DFT results

- CoZr$_{2}$ in I4/mcm, no. 140: LDA density of states within about 0.2 eV of the Fermi energy 1.165 states/eV per atom